First-principles data

According to r2SCAN, Ga2AuCuO4 [P-6m2, #187] has a powder SHG coefficient of 0.87 pm/V, a largest nonlinear optical coefficient d with fundamental and second harmonic polarised in the same direction of 1.26 pm/V and a Miller's ratio of 0.005 pm/V.
According to r2SCAN, kurgantaite (SrCaB5O9Cl·H2O) has a powder SHG coefficient of 0.90 pm/V, a largest nonlinear optical coefficient d with fundamental and second harmonic polarised in the same direction of 1.39 pm/V and a Miller's ratio of 0.164 pm/V.
According to r2SCAN, Se [C2221, #20] has a powder SHG coefficient of 33.7 pm/V, a largest nonlinear optical coefficient d with fundamental and second harmonic polarised in the same direction of 46.0 pm/V and a Miller's ratio of 0.103 pm/V.
According to r2SCAN, TeO2 [Ima2, #46] has a powder SHG coefficient of 5.56 pm/V, a largest nonlinear optical coefficient d with fundamental and second harmonic polarised in the same direction of 10.0 pm/V and a Miller's ratio of 0.133 pm/V.